First-principles data

Au₂In₃Sb (P4̄m2, #115), Zn_Au, site fraction 1/8 / DFT (r2SCAN) / substitution energy 0.76 eV
CaCu₄In (F4̄3m, #216), Sr_Ca, site fraction 1/4 / rVV10 / N(E) within ~0.4 eV of EF 0.423 states/eV per atom
Ca₂CuO₃ (Immm, #71) / DFT (LDA) / N(E) within ~0.4 eV of EF 0.128 states/eV per atom
Sr₂AlBiO₆ (I4/m, #87), (1 0 0)-oriented surface, d_slab = 11.1 Å / hybrid DFT (HSE06) / calculated lowest direct band-gap energy E_dir 1.712 eV
SnClBr (Pnma), neutral H interstitial, 24-atom cell, from the pure elements / r2SCAN+rVV10 / defect formation enthalpy ΔHf 2.52 eV
ordered BaMg₀.₇₅Zn₀.₂₅ (P4/mmm, #123) / DFT-PBEsol / N(E) within ~0.4 eV of EF 0.931 states/eV per atom
Ta2NbW5 (I4/mmm), (100) surface, 4.5 Å film / hybrid DFT (HSE06) / calculated bandgap 0.00 eV
TiPd₂ (I4/mmm, #139) / MS0 / N(E) within ~0.4 eV of EF 0.606 states/eV per atom
CrRu₂ (P6₃/mmc, #194), (101̄0)-oriented surface, d_slab = 7.1 Å / DFT-PBEsol / net magnetization 0.20 Bohr magnetons per atom
BeAg2Cl4 (I-42m) / DFT-PBEsol / E_form -0.87 eV atom⁻¹
Cs₂TeCl₄Br₂ (I4/mmm, #139), (1 0 0)-oriented surface, d_slab = 11.3 Å / DFT (r2SCAN) / surface energy γ 0.10 J m-2
LaZrGe (I4/mmm, #139), Bi_Ge, site fraction 1/10 / PET-MAD-S 1.6 (machine-learned potential) / substitution energy 0.05 eV